Simulation summary

DD-PBE0 on HSE06 geometries predicts that a defect pair of Zr substituting for Al and a missing Al atom in AlN (charge -1, spin 1/2, about C1 symmetry, nucleus: Zr with 5 N at 1.93 to 2.52 Å, part of the defect, 4.27 Å from the atom with the most spin) (remark: the isotropic part lacks core polarization) has a ⁹¹Zr anisotropic hyperfine coupling constant b (A∥ = a + 2b) of -0.15 MHz.
r2SCAN ΔSCF gives an O atom (neighbours Zn at 1.92 Å (which has 4 O), In at 2.07 Å (6 O), In at 2.09 Å (5 O)) in amorphous In-Zn oxide (In:Zn = 2:1) (defect-free, quenched sample 4) (remark: not checked against measurements; a learned potential made the glass) an O 1s XPS binding energy shift vs. the mean over O atoms in the defect-free film of -0.58 eV.
DD-PBE0 on HSE06 geometries gives a defect pair of a substitutional Au dopant and a substitutional Ga dopant in Si (charge 0, spin 1, about C3v symmetry, nucleus: Si with 4 Si at 2.35 to 2.36 Å, 5.94 Å from the atom with the most spin, mean of 6 alike) (remark: the ground state is unsure) an integrated spin magnetization in the atom's Voronoi volume of 0.032 electrons.
HSE06 on r2SCAN geometries predicts that a Ga atom (neighbours O at 1.82, 1.82, 1.85 and 1.95 Å; nearest metal In at 3.04 Å; 3.04 Å from the defect) at interstitial H (charge +1; as a hydroxyl; nearest metals In at 2.5 Å, In at 2.5 Å, In at 2.6 Å, In at 2.9 Å and Ga at 3.0 Å) in amorphous ternary oxide containing indium and gallium in a mole ratio of 2 to 1 (remark: such values missed their lab check; a learned potential made the glass) has a ⁷¹Ga quadrupolar coupling constant C_Q of -26.7 MHz and an asymmetry parameter η of the electric field gradient tensor of 0.70.
r2SCAN meta-GGA predicts that a defect pair of N substituting for O and Y substituting for Al in alpha-Al2O3 (R-3c) (charge-state-specific ground-state geometry) (remark: its two charges lie on unlike sites or axes; not checked against measurements) has a trap level Et − Ev (0/+) of 0.84 eV, a pressure coefficient of ε(+1/0) − EV of -2 meV/GPa and a linear pressure coefficient of E_CBM − ε(+1/0) of 51 meV/GPa.
r2SCAN+rVV10 predicts that the reaction Cl* → Cl(g) (desorption of a radical) at a surface Ga atom on otherwise clean GaAs(111)A (2×2) (with a bare neighbouring As atom, 1.66 nm² surface cell) has a d_Ga-Cl of the breaking bond, before rupture of 2.21 Å.
r2SCAN meta-GGA gives an Li atom inserted into amorphous W2C (geometry-optimized from the largest cavities, site average) (remark: a learned potential made the glass) a q_Bader(Li) at the lowest-barrier saddle point of 0.80 e, an atoms-in-molecules (AIM) volume of Li at the saddle of the easiest diffusion jump of 2.5 Å^3, a magnetic moment of Li at the saddle point of the lowest-barrier hop of 0 μB and a distance between Li and the closest neighboring atom at the saddle point of the lowest-barrier jump of 1.95 Å.
binary-encounter-Bethe (BEB) theory on G0W0 levels//ωB97X-D3(BJ) predicts that gaseous RuCpMe (name: (cyclopentadienyl)(methyl)ruthenium) (remark: not checked against measurements) has a σ_ion (total, electron impact, 8 eV) of 0.272 Å², a σ_ion (total, electron impact, 10 eV) of 1.52 Å², a σ_ion (total, electron impact, 12 eV) of 3.17 Å², a σ_ion (total, electron impact, 15 eV) of 6.10 Å², a σ_ion (total, electron impact, 20 eV) of 11.0 Å² and a σ_ion (total, electron impact, 30 eV) of 17.7 Å².
HSE06 on r2SCAN geometries predicts that a Zn atom (bonded to 4 O; 3.91 Å from the defect) at interstitial H (charge -1; as H on metal; nearest metals In at 1.8 Å, In at 2.2 Å, Zn at 2.4 Å, Ga at 3.1 Å and Ga at 3.3 Å) in amorphous InGaZnO4 (remark: such values missed their lab check; a learned potential made the glass; usually not the lowest form at this charge; includes a lasting rearrangement of the glass) has a ⁶⁷Zn quadrupole coupling constant (C_Q) of 25.6 MHz.
r2SCAN on r2SCAN+rVV10 geometries predicts that reacted HF (split into F (on Ga) and H (on O)) on bare β-Ga2O3(010) (coverage 0.73 per nm²) (remark: the surface is metastable, as it has a lower form; other products may be lower) has a vacuum-level shift upon adsorption (vs. the adsorbate-free surface) of -0.26 eV.
PBEsol ΔSCF on r2SCAN+rVV10 geometries gives a surface O atom (bonded to H and 2 Zr; donating an H bond to O; 0.1 Å above the adsorbate-free surface's top heavy atom) beside reacted acetylacetone (enol) (split into C5H7O2 (on Zr) and H (on O)) on clean m-ZrO2(001) (adsorption density 0.93 nm⁻²) (remark: its lab check passed, but had no case like this; the surface is metastable, as it has a lower form; other products may be lower) an O 1s core ionization energy (relative to the vacuum level of the surface with no adsorbate, calibrated using one experimental peak) of 537.03 eV and an O 1s BE shift from the substrate signal of 1.21 eV.
optB88-vdW//rev-vdW-DF2 predicts that the F-transfer step from adsorbed Al(CH3)F2 to the Rh(100) surface, Al(CH3)F2* → Al(CH3)F* + F* (remark: this method puts whole depositions too far uphill) has an energy change of the surface reaction, each species adsorbed on its own of 0.66 eV.
detailed balance with unit sticking on optB88-vdW//rev-vdW-DF2 predicts that HCN adsorbate on NiAl(100), Al-terminated (remark: the same calculation in rev-vdW-DF2 missed its lab check on binding energies) has a common logarithm of the desorption rate coefficient k_des in s⁻¹ at 200 °C of -9.2, a common logarithm of the desorption rate coefficient k_des in s⁻¹ at 300 °C of -4.6 and a common logarithm of the desorption rate coefficient k_des in s⁻¹ at 400 °C of -1.4.
r2SCAN+rVV10 gives the reaction O-W(NtBu)2(NMe2)* + H2O → O-W(NtBu)(NHtBu)(NMe2)(OH)* (addition across a double bond; following O-H* + W(NtBu)2(NMe2)2 → O-W(NtBu)2(NMe2)* + HNMe2; the grafted W is bonded to one O of the surface) on α-cristobalite SiO2(101) with 4.9 single silanols per nm² (1.63 nm² cell) a vacuum-referenced highest occupied level of the unreacted slab of -5.58 eV, a slab LUMO energy relative to vacuum before the reaction step of -1.39 eV and a Δμz per cell at the TS relative to the surface before reaction (z along the outward normal) of 0.11 e Å.
G0W0@ωB97X-D3(BJ)//ωB97X-D3(BJ) gives gaseous Ni(CO)3(NMe3) (name: tricarbonyl(trimethylamine)nickel) (remark: not checked against measurements) an IE of occupied level 7, numbered from the top with degenerate levels merged of 14.2 eV, an IE of occupied level 8, numbered from the top with degenerate levels merged of 14.7 eV, an IE of occupied level 9, numbered from the top with degenerate levels merged of 15.4 eV, an IE of occupied level 10, numbered from the top with degenerate levels merged of 16.7 eV, an IE of occupied level 11, numbered from the top with degenerate levels merged of 17.1 eV and an IE of occupied level 12, numbered from the top with degenerate levels merged of 18.4 eV.
DFT (PBEsol) gives Pd migration by the interstitial mechanism in rhombohedral LaAlO3 (R-3c) (path: the lowest for long-range travel, charge +2) (remark: not checked against measurements) an E_mig of 3.21 eV.